1. orthorhombic Hf0.5Zr0.5O2 capacitor with W(001) electrodes, Hf atom (bonded to 5 O at 2.05 to 2.27 Å and 1 H at 2.22 Å; bonded to the added H; 2.0 Å into the orthorhombic Hf0.5Zr0.5O2 from the electrode's outer plane that the polarization points towards) at interstitial H (1.4 Å outside the electrode's outer plane that the polarization points towards) in a stack: PBEsol ΔSCF on r2SCAN geometries (remark: atoms' shifts narrowly missed their lab check; one small model of the interface; without the defect, a final state screened by an electron from the metal, up to 1 eV under the poorly screened one; a final state screened by an electron from the metal, up to 1 eV under the poorly screened one; the frozen core made Hf's shifts 21% too large in test molecules) Hf 4f binding energy shift with respect to the same atom without the defect 0.13 eV, initial-state contribution to the Hf 4f core-level shift relative to the same atom without the defect 0.09 eV, ΔEB^final(Hf 4f), screening term only, vs. the same atom without the defect 0.04 eV
2. bixbyite In2O3, Re_In, In site type: 6 × O at mean 2.19 Å, spin polarization 0 μB at q = +4 and 1 μB at q = +3: HISS (remark: such values missed their lab check) E(q = +4, Req of q = +3) − E(q = +4, Req of q = +4) 0.89 eV, Huang–Rhys factor in charge state +4, starting from the geometry of charge state +3 19, effective phonon energy at charge +4, +4/+3 configuration coordinate 42 meV, E(q = +3, Req of q = +4) − E(q = +3, Req of q = +3) 0.91 eV, Huang–Rhys factor in charge state +3, starting from the geometry of charge state +4 20, effective phonon energy at charge +3, +4/+3 configuration coordinate 41 meV
3. AlAs in F-43m, No. 216, Al PKA, one simulation of a primary knock-on atom with 4 bonds to arsenic, 0 K cell of 144 atoms, launched with 24.8 eV roughly 3° off [111] and 3° from head-on toward a bonded neighbor, launch line passing 0.1 Å from the arsenic atom 2.5 Å ahead: HSE06 on r2SCAN geometries (remark: not checked against measurements) trajectory maximum of E_pot − E_pot(perfect crystal) 20.29 eV
4. α-cristobalite SiO2(101) with 4.9 single silanols per nm², band of the Hf-O stretch of O bonded to Ge and Hf (mixed with the Ge-O stretch of O bonded to Ge and Hf; one mode per cell) at the reacting site after the step Ge-O-H* + HfCl4 → Ge-O-HfCl3* + HCl (earlier: GeCl4 binds at O-H and loses Cl as HCl, then H2O replaces the grafted group's Cl with OH, releasing HCl (three times)), 1.6 nm² cell: DFT (PBEsol) (remark: not checked against measurements; the product may have lower forms; rough, from few k-points) in-plane infrared intensity Ix + Iy per cell 120 km/mol
5. GeSe2 in the amorphous state, reaction Se-Se + H2S → Se-SH + H-Se of one molecule with one Se-Se bond, one 2.35 Å bond taken as representative, with the attacked Se bonded to 1 Se and 1 Ge and the leaving Se bonded to 1 Se and 1 Ge at an angle of 94° to the bond: transition-state theory on r2SCAN+rVV10 (remark: not checked against measurements; a learned potential made the glass; the highest of 2 saddles; leaves out any barrier to the bond's final parting; a higher saddle may lie on the way; no tunnelling or back reaction) base-10 logarithm of the ZPE-inclusive rate prefactor in s⁻¹ at 900 °C 12.8
6. O-transfer step from adsorbed CHCO to the Rh(100) surface, CHCO* → CHC* + O*: RPBE//rev-vdW-DF2 (remark: not checked against measurements) surface reaction energy ΔE, each adsorbate in its own cell 0.15 eV
7. amorphous InGaZnO_x (In/Ga/Zn molar ratio 2/3/1), O atom (bonded to 1 In, 1 Ga and 1 Zn at 1.84 to 2.06 Å), quenched sample no. 8, free of defects: DFT (r2SCAN) (remark: such values missed their lab check; a learned potential made the glass) NQCC C_Q for ¹⁷O 5.63 MHz, quadrupolar asymmetry parameter ηQ 0.50
8. corundum (Al2O3), (Hf_Al–Ge_Al) defect complex, charge +1, spin 1/2, about C3 symmetry, nucleus: Al with 6 O at 1.81 to 2.03 Å, 3.77 Å from the atom with the most spin, mean of 3 alike: hybrid DFT (HSE06) (remark: this charge is never the stable one; the isotropic part lacks core polarization) principal ²⁷Al hyperfine coupling of smallest magnitude 6.50 MHz, intermediate-magnitude principal value of the ²⁷Al hyperfine tensor 6.92 MHz, principal ²⁷Al hyperfine coupling of largest magnitude 9.42 MHz